Task: estimate the PW91 result for iron on the molybdenum site in a sheet of MoS2 (molybdenum sulfide) (Fe doping level: 25%).
Answer: total spin magnetic moment of the cell 2 μB and largest on-site spin moment 1.817 μB